gas-phase proton-transfer reaction AlH(C₂H₅)₂ + H₂ → AlH₂(C₂H₅) + C₂H₆ by transition-state theory with Eckart tunneling on CCSD(T)//ωB97X-D3(BJ) (remark: the same calculation in ωB97M-V missed its lab check on rates) => log10(k_∞/cm³ molecule⁻¹ s⁻¹) at 100 °C -27.2, log10(k_∞/cm³ molecule⁻¹ s⁻¹) at 200 °C -24.2, log10(k_∞/cm³ molecule⁻¹ s⁻¹) at 300 °C -22.1, log10(k_∞/cm³ molecule⁻¹ s⁻¹) at 400 °C -20.7
wurtzite GaN [P63mc], Be on Ga's site next to Ca on Ga's site, in its lowest form at each charge by HSE06 (remark: the pair may not be bound; its two charges lie on unlike sites or axes; not checked against measurements) => charge-state transition level (−/2−) referenced to the VBM 1.44 eV, linear pressure coefficient of ε(-1/-2) − E_VBM 8 meV/GPa, ∂(E_CBM − ε(-1/-2))/∂P 30 meV/GPa
rutile germanium(IV) oxide [P4₂/mnm], substitutional tantalum on the germanium site (TaGe), overall spin moment 0 μB when the defect charge is +1, 1 μB when it is 0 by r²SCAN (remark: one charge would lose its carrier to a band; such energies were too low in their lab check) => Franck-Condon photoionization energy for electron release from charge 0 0.43 eV, vertical emission energy for recombination of a valence band hole with the defect in charge state 0 2.07 eV
metathesis reaction PtH₃F₃ + AlH₃ → PtH₄F₂ + AlH₂F in the gas phase by ωB97X-D3(BJ) => reacting Al-H bond distance in reactant 2 1.59 angstrom, Mayer bond order (MBO) of the reactive Al–H bond in the second reactant 0.95, Hirshfeld charge on Al in the second reactant 0.49 e
bare monoclinic HfO2(001), Si atom (in H7NSi3; bonded to 2 H and N, and to O of the surface; one of 2 alike) of reacted trisilylamine (split into H8NSi3 (on Hf and O) and H (on Hf)), coverage 0.95 per nm² by PBEsol ΔSCF on r2SCAN+rVV10 geometries (remark: its lab check passed, but had no case like this; the surface is metastable, as it has a lower form; other products may be lower) => E_B(Si 2p3/2) (adsorbate-free surface E_vac = 0, calibrated to one experimental line) 106.83 eV
cubic SrTiO₃ (Pm-3m) with Nb/(Nb+Ti) = 12.5% (2.1×10²¹ cm⁻³), neutral dopants in a periodic supercell, undoped r2SCAN lattice parameters, without SOC by LAK on r2SCAN geometries (remark: the same calculation in HSE06 missed its lab check; forms that distort the whole host were lower) => computed change in the gap between the host-like VBM and CBM on doping 0.142 eV
amorphous 5:1:6 indium-gallium-zinc oxide, O atom (bonded to 2 In and 2 Zn; 2.97 Å from the defect) at an O vacancy holding one H (charge -1; as H on metal; the missing O was bonded to 4 Zn; nearest metals Zn at 1.8 Å, Zn at 1.9 Å, Zn at 2.1 Å, Zn at 2.1 Å and Ga at 3.5 Å) by r²SCAN (remark: not checked against measurements; a learned potential made the glass; it may ionize in a larger cell; metals trap two of the electrons, and in HSE06 such forms are almost never as stable as charge +1; without the cell's charged background, about 0.2 eV higher per unit of positive charge; with the core hole its sign may differ) => initial-state O 1s binding energy relative to the average for oxygen in the defect-free film -0.13 eV, O 1s binding energy shift without final-state effects, relative to the same atom in the absence of the defect -0.29 eV
a 2-atom Ru cluster on fluorinated α-Al2O3(0001), with 15.3 bridging F per nm², unreacted with the surface by PBEsol (remark: the same calculation in r2SCAN+rVV10 missed its lab check) => heaped or upright minus flat-lying energy difference -0.03 eV
amorphous Ga-Zn oxide (Ga:Zn = 1:1), O atom (bonded to 3 Ga and 1 Zn; 3.53 Å from the defect) at an O vacancy (charge +2; the missing O was bonded to 1 Ga and 3 Zn; nearest metals Ga at 2.1 Å, Zn at 2.2 Å, Zn at 2.3 Å, Zn at 2.4 Å and Zn at 3.7 Å) by HSE06 on r2SCAN geometries (remark: such values missed their lab check; a learned potential made the glass; the sign means little, as η is near 1) => ¹⁷O quadrupolar coupling constant C_Q 2.49 MHz
SiH2Cl adsorbed on Si-terminated IrSi(011) (axes b < a < c) precovered with 4.4 PF3 per nm², surface cell area 1.57 nm² by r2SCAN+rVV10//rev-vdW-DF2 (remark: the same calculation in rev-vdW-DF2 missed its lab check on clean surfaces) => energy of formation from SiH₄(g), HCl(g) and H₂(g) -1.74 eV, E_ads − E_ads(clean surface), positive if weaker 0.95 eV
cassiterite (tin(IV) oxide), substitutional yttrium on the tin site (YSn), overall spin moment 1 μB when the defect charge is 0, 0 μB when it is -1 by DD-r2SCAN (remark: from an extrapolated curve; such barriers missed their lab check, and real ones can be far lower) => Marcus barrier for electron capture in charge state 0 0.44 eV, classical hole capture barrier at charge -1 from the configuration coordinate diagram 0.00 eV, Marcus activation energy for hole capture by the defect in charge state -1 0.00 eV
rearranged form of bare C54-TiSi₂(001), after adsorbing 15.3 Br per nm², reaction HBr(g) → Br(surface) + 1/2 H2(g), 1.57 nm² surface cell by rev-vdW-DF2//r2SCAN+rVV10 (remark: not checked against measurements; a lower structure may exist; a rebuilt layer, which a real surface needn't reach; r2SCAN+rVV10's magnetism here may be an artefact) => mean energy of reaction for building up this coverage from zero -1.04 eV
rock-salt MgO with 1 Sc for Mg and 1 Li for Mg in 16 formula units, lowest arrangement found, stress-free, space group I4/mmm, pseudocubic axes a ≤ b ≤ c by LDA (remark: not checked against measurements) => lattice parameter a 4.172 angstrom, b-axis lattice constant 4.172 angstrom, c-axis length 4.180 angstrom, volume per formula unit 18.19 Å3
V_O defect in amorphous In-Ga oxide, In/Ga = 1/5, site-averaged value by r²SCAN (remark: a learned potential made the glass; not checked against measurements; the RPA puts such levels lower in energy) => charge-state transition level (2+/0) under the CBM -0.11 eV
reaction Ir(C2H4)2(acac)* → Ir(C2H4)2* + acac* on Ir(211) precovered with 4.4 Al per nm², 1.82 nm² cell, acac: acetylacetonate by optB88-vdW//rev-vdW-DF2 (remark: the same calculation in rev-vdW-DF2 missed its lab check on clean surfaces' barriers; an adsorbed state may be short-lived; the barrier may be far too high, as the path may not begin at the reactant's lowest pose; no saddle was found on the path) => peak energy of the proposed reaction pathway with respect to the adsorbed reactant 0.43 eV
diamond cubic elemental silicon [Fd-3m], nickel in an interstitial position next to a substitutional indium dopant (Niᵢ–In_Si), global-minimum configuration found for each charge state by r²SCAN => charge-state transition level (0/−) referenced to the VBM 0.38 eV, linear pressure coefficient of ε(0/-1) − E_VBM -14 meV/GPa, ∂(E_CBM − ε(0/-1))/∂P -3 meV/GPa
Hf/1T-HfS₂ monolayer (single adatom) by transition-state theory on r2SCAN+rVV10 (remark: this method missed its lab check on barriers; may depend on the cell and k-mesh; assumes that the spin changes freely along the path) => hopping rate per path in the easiest direction at 25 °C 0.045 s⁻¹, hopping rate per path in the easiest direction at 100 °C 28 s⁻¹, hopping rate per path in the easiest direction at 250 °C 43000 s⁻¹, hopping rate per path in the easiest direction at 400 °C 2.5e+06 s⁻¹
rhodium aluminide (RhAl) [Pm-3m], yttrium impurity atoms dissolved, Δμ_i ≤ 0 and vacancy E_f ≥ 0 as the only bounds on the rich limits, no limits from other compounds by PBEsol on r2SCAN geometries (remark: the same calculation in r2SCAN missed its lab check; this route is in doubt) => activation energy for Al-vacancy-mediated diffusion at equilibrium under Rh-rich conditions, referenced to the most stable site 1.93 eV, Q (V_Al mechanism, equilibrium, Al-rich, from the most stable site) 3.87 eV
Ge(100)-(2×1), with one SH and one H on each dimer, and every SH on the same side of the row, band of the antisymmetric deformation of CH3 bonded to Si (6 modes per cell) at the reacting site after the step S-H* + SiMe3(NMe2) → S-SiMe3* + HNMe2, 1.3 nm² cell by r2SCAN+rVV10 (remark: not checked against measurements; the product may have lower forms) => out-of-plane IR intensity per cell 7.7 km/mol
4H-carborundum, substitutional scandium on the silicon site next to substitutional beryllium on the silicon site (ScSi–BeSi), 4H polytype, charge -2, spin 1/2, on the hexagonal site of Si and the quasi-cubic site of Si, about Cs symmetry, nucleus: C with 4 Si at 1.86 to 1.91 Å, 2.81 Å from the atom with the most spin, mean of 2 alike by r2SCAN on HSE06 geometries => atomic spin population (Voronoi partitioning) 0.044 electrons
an adlayer of CuCp on Al/Cu-terminated θ-CuAl2(101), 1.41 nm² cell by optB88-vdW//rev-vdW-DF2 (remark: not checked against measurements; at best metastable in rev-vdW-DF2; lies above a mixture of thinner and denser layers in rev-vdW-DF2) => E_f per adsorbate at 2.1 nm⁻² (average, referenced to Cu(s), CH₄(g) and H₂(g)) 5.26 eV
hydroxylated wurtzite ZnO(0001), with 5.6 bridging OH per nm², surface O atom (bonded to 2 Zn, and to Zn of the adsorbate; 0.3 Å above the adsorbate-free surface's top heavy atom) beside the adsorbed product of the step O-ZnEt* + OH → O-Zn(OH)* + Et (earlier: ZnEt2 binds at O-H and loses Et as C2H6), coverage 0.92 per nm² by HSE06 ΔSCF on r2SCAN+rVV10 geometries (remark: its lab check passed, but had no case like this; the slab has an unscreened polarization field; the slab's own field lowers the top's lines by roughly 0.2 eV against the substrate's; the product may have lower forms) => E_B(O 1s) (adsorbate-free surface E_vac = 0, calibrated to one experimental line) 532.18 eV, E_B(O 1s) − E_B(substrate O 1s) -0.94 eV
a bilayer of PtSSe (Se-Pt-S from the bottom) on PtS2 in AbC BcA stacking, sites lettered from the bottom, anions in capitals, strained to a common lattice by rev-vdW-DF2 (remark: not checked against measurements) => out-of-plane potential difference (top minus bottom, in vacuum) -532.7 mV, rigid-layer shear mode frequency 13.6 cm⁻¹, interlayer breathing mode frequency in the rigid-layer approximation 28.9 cm⁻¹
monoclinic ZrO2 [P21/c], Pd on Zr's site, net spin 1 μB at charge -1 and 0 μB at charge -2, in a metastable form at charge -2 by r²SCAN (remark: a lower electronic state was found; the host also self-traps holes; such barriers missed their lab check, and real ones can be far lower) => classical hole capture barrier at charge -2 from the configuration coordinate diagram 0.93 eV, Marcus activation energy for hole capture by the defect in charge state -2 0.86 eV
Ni(dmap)2 adsorbed on Al/Ni-terminated NiAl(110) precovered with 7.3 CH3 per nm², 1.64 nm² cell, dmap: 1-dimethylamino-2-propoxide by rev-vdW-DF2 => d_C–C of the adsorbed species 1.52 angstrom, longest intra-adsorbate Ni-O bond length 1.83 angstrom, carbon–oxygen bond length in the adsorbate 1.41 angstrom, longest intra-adsorbate Ni-N bond length 1.94 angstrom, longest intra-adsorbate C-N bond length 1.50 angstrom
monoclinic gallium sesquioxide, substitutional hafnium on the gallium site next to substitutional beryllium on the gallium site (HfGa–BeGa), charge 0, at a 6-fold site of Ga and a 4-fold site of Ga, C1 symmetry, atom: the defect's Be, with 4 O as neighbours by r²SCAN => maximum eigenvalue of the atom's 3×3 on-site Hessian block (all other atoms frozen) 15.6 eV/Å², on-site IFC (intermediate axis, other atoms fixed) 10.8 eV/Å², on-site force constant along the softest direction (all other atoms fixed) 8.39 eV/Å²
ordered Hf₀.₅Zr₀.₅O₂ [Pc], oxygen-site vacancy next to substitutional yttrium on the zirconium site (VO–YZr), on the O sublattice with 1 Hf and 2 Zr neighbours, average bond length 2.11 Å, total magnetization 1 μB for q = 0 and 0 μB for q = -1, in a metastable structure at q = -1 by DD-r2SCAN (remark: the pair isn't bound at some charges; the host also self-traps holes; such values missed their lab check) => vertical emission energy for recombination of a valence band hole with the defect in charge state -1 3.94 eV, vertical photoionization energy for hole emission from charge state 0 5.75 eV
wurtzite aluminium nitride [P6₃mc], substitutional osmium on the aluminum site (OsAl), charge -2, spin 3/2, about C3v symmetry, nucleus: N with 3 Al at 1.82 Å and 1 Os at 2.10 Å, 2.1 Å from the atom with the most spin by HSE06 => smallest-magnitude principal value of the ¹⁴N hyperfine tensor 0.94 MHz, ¹⁴N principal hyperfine coupling constant (middle by magnitude) 0.94 MHz, largest-magnitude principal value of the ¹⁴N hyperfine tensor -1.68 MHz, part of the ¹⁴N hyperfine constant a_iso due to core-electron spin polarization -0.77 MHz
clean Ni(111), ordered monolayer of the alkyne C14H26 (R-C≡CH → RCC* + ½ H2, R = dodecyl), molecular coverage 4.81 nm⁻², 1 per periodic cell by rev-vdW-DF2 (remark: this kind of calculation missed its lab check; such tilts were far too large) => chain tilt angle from the surface normal 34 °
Li+Zr co-substituted GaN in the zinc blende structure (cation site fractions: Li 8.33%, Zr 16.7%), no applied stress, one SQS realization with cell contents Ga₃₆Zr₈Li₄N₄₈ by r²SCAN (remark: not checked against measurements) => lattice parameter a 4.591 angstrom
magnesium monoxide (MgO) [Fm-3m], substitutional scandium on the magnesium site next to substitutional fluorine on the oxygen site (ScMg–FO), global-minimum configuration found for each charge state by HSE06 (remark: the pair may not be bound; the supercell may bias an open shell's anisotropy; not checked against measurements) => ε(+2/+1) − E_VBM at ΔV/V = -1.5% (hydrostatic) 5.528 eV, ε(+2/+1) − E_VBM at ΔV/V = +1.5% (hydrostatic) 5.533 eV, (+2/+1) transition level above the valence band maximum under -2% biaxial (001) in-plane strain, for the lowest-energy orientation 5.433 eV, (+2/+1) transition level above the valence band maximum under +2% biaxial (001) in-plane strain, for the lowest-energy orientation 5.486 eV, thermodynamic transition level (+2/+1) relative to the valence band maximum, uniaxial stress along [110] giving -1% strain, energetically preferred orientation 5.485 eV, thermodynamic transition level (+2/+1) relative to the valence band maximum, uniaxial stress along [110] giving +1% strain, energetically preferred orientation 5.470 eV
near-interface oxygen vacancy in a-La₂O₃/a-HfO₂, 4.5 Å from interface 2 in a-La₂O₃, coordinated by 4 La by HISS (remark: one site in one model; the glass itself may hold the carrier; the same calculation in HSE06 missed its lab check) => +1/0 trap level above the valence band edge of amorphous La₂O₃ 4.53 eV